HfTiGe2Si2 [C2], -1.2% biaxial strain in the (001) plane / GGA-PBEsol / mean atomic volume: 15.3 Å3/atom